Within LDA, Hf3Si3N8 in Imm2 is found to have a formation energy of -1.44 eV per atom.